First-principles data

We ran r²SCAN on ReNaSiO₆ (#148) and found that its E_form is -2.21 eV atom⁻¹.
When Ta₂CoS₆ (#6) is calculated with r2SCAN+rVV10, the E_form is -0.98 eV atom⁻¹.
We ran r2SCAN+rVV10 on LaRuF7 (P21/c) and found that its E_form is -2.99 eV atom⁻¹.
We ran r2SCAN+rVV10 on Mg₄Sb₃As₅ (#8) and found that its E_form is -0.36 eV atom⁻¹.